| Formula | Space group | Case | Functional | Remark | Result |
|---|---|---|---|---|---|
| Ti-Mo-Ru compound Ti₂Mo₂Ru | #139 | Zr incorporated on the Ti sublattice, 1/10 substitution | TM | - | density of states within about 0.4 eV of the Fermi level 0.553 states/eV per atom |
| strontium gold copper silicide SrAuCuSi₂ | #119 | (100) surface plane, 8.5 Å thick film | DFT-PBEsol | - | work function 3.9 eV |
| AsBr₂ClSr₃ | #123 | neutral Cl interstitial, 28-atom supercell, referenced to the pure elements | DFT-HSE06 | doubtful: it includes the strain energy of another functional's geometry | defect formation energy -0.8 eV |
| Mo₂Se₄Te₂W | - | Bi incorporated on the Se sublattice (site 2 of 4) in a sheet, 1/12 substitution | DFT-r2SCAN | doubtful | ionization energy 5.5 eV |
| FeAl | Pm-3m | Ru substituting for Al, 1 in 16 | DFT-PBEsol | - | density of states within about 0.4 eV of the Fermi level 1.148 states/eV per atom; spin polarisation near the Fermi level -43.67 %; largest spin moment on one atom 0.774 μB |
| Ti2NbSn | P4/mmm | neutral Sn vacancy, 32-atom cell, from the pure elements | DFT-HSE06 | doubtful: it includes the strain energy of another functional's geometry | defect formation energy 4.5 eV |
| Co4Ni3Pd | P-6m2 | - | EAM (force field) | - | elastic constant C44 52.62 GPa; highest zone-centre vibration of the computed cell 297.2 cm⁻¹; energy of mixing from CoNi and CoPd in the P-6m2 structure 15.75 meV/atom; Poisson's ratio (Hill average) 0.342; longitudinal speed of sound in a polycrystal 5.239 km/s; transverse speed of sound in a polycrystal 2.568 km/s |
| Pd-In compound Pd₇In₃ | #12 | neutral Pd-site vacancy (site 2 of 4), calculated in a cell of 30 atoms | DFT-r2SCAN | - | density of states within about 0.4 eV of the Fermi level 0.320 states/eV per atom |